DFT results

At the r2SCAN level, oxygen vacancy (V_O) in the vicinity of the SiO$_2$/Si(001) interface (5.9 Å into the amorphous SiO2 from interface 1, total charge 0, reaction: Si-Si + a free H atom → Si• + H-Si, or a bridge of H) (remark: one path at one site in one model; not checked against measurements) shows an E$_{initial}$ (ref. neutral site + isolated H atom) of -0.07 eV and a final-state energy referenced to the neutral site and a free hydrogen atom of -0.92 eV. At the r2SCAN level, V_O near the SiO$_2$/4H-SiC interface, polar (0001) and (000-1) faces (3.1 Å into the amorphous SiO2 from interface 1, the Si face, (0001), of 4H-SiC against SiO2, total charge 0, reaction: Si-Si + a free H atom → Si• + H-Si, or a bridge of H) (remark: one path at one site in one model; the reactants have a lower arrangement; not checked against measurements) shows an E$_{initial}$ (ref. neutral site + isolated H atom) of 0.19 eV. According to r2SCAN, an O vacancy near the interface of a SiO$_2$ layer on the polar faces of Al$_{0.25}$Ga$_{0.75}$N (5.9 Å into the amorphous SiO2 from interface 1, the metal face, (0001), of Al0.25Ga0.75N against SiO2, total charge 0, reaction: among the atoms of Si-Si + a free H atom, a step that forms Si-H) (remark: one path at one site in one model; the start was held apart, and is no minimum; not checked against measurements) has an E$_{initial}$ (ref. neutral site + isolated H atom) of -0.05 eV.